DFT results

Calculations on Ag2 Li1 O4 V1 (space group #121) with r2SCAN meta-GGA yield a crystallographic density D_x of 5.33 g/cm3, a formation energy ΔE_cp relative to the most competing phases of 30 meV atom⁻¹ and a cohesive energy (E_coh) of 4.58 eV per atom.